{"compound": "Ge(111) with a full top-site H termination (one H per top Ge atom) after adsorbing 0.8 HF per nm²", "system": "1.25 nm² supercell", "method": "r²SCAN+rVV10", "remark": "a rebuilt layer, which a real surface needn't reach", "back bonds broken per computational cell": 1}
{"compound": "initially bare amorphous HfO2 surface at an adsorbed HF coverage of 15.1 nm⁻²", "system": "1.20 nm² supercell", "method": "r²SCAN+rVV10", "remark": "a rebuilt layer, which a real surface needn't reach; one patch of a glass that a learned potential made", "back bonds broken per computational cell": 19}
{"compound": "AlN(10-10) with OH singly capping each uppermost Al and H singly capping each uppermost N, at an adsorbed HCl loading of 6.5 per nm²", "system": "0.93 nm² supercell", "method": "r²SCAN+rVV10", "remark": "a rebuilt layer, which a real surface needn't reach; the starting surface has a lower form", "back bonds broken per computational cell": 16}
{"compound": "β-Si3N4(0001) with 6.0 OH and 6.0 NH per nm², after adsorbing 0.7 HF per nm²", "system": "1.50 nm² cell", "method": "r²SCAN+rVV10", "remark": "the starting surface has a lower form", "back bonds broken per computational cell": 0}